Al2ZrTi (space group P4mm) by r2SCAN meta-GGA → atomic volume 17.9 Å³ per atom